{"formula": "amorphous SiO2 with 4.1 OH per nm²", "case": "band of the antisymmetric Si-O stretch of O bonded to two Si (one mode per cell) at the reacting site after the step O-H* + Si2Cl6 → O-Si(SiCl3)Cl2* + HCl (SiCl3 = trichlorosilyl), 1.5 nm² cell", "xc": "PBEsol", "remark": "such values missed their lab check in r2SCAN+rVV10; one small patch, and a learned potential made the glass; the product may have lower forms", "harmonic vibrational wavenumber ν̃ [cm^-1]": 1109}
{"formula": "clean 2×1-reconstructed Si(001) surface", "case": "band of the Si-N stretch of NH2 bonded to Si (mixed with the motion of the slab's own bonds; one mode per cell) at the reacting site after the step NH3(g) → NH2* + H* (at the two atoms of one dimer (bare Si and bare Si)), 2.4 nm² cell", "xc": "PBEsol", "remark": "the product may have lower forms", "harmonic vibrational wavenumber ν̃ [cm^-1]": 824}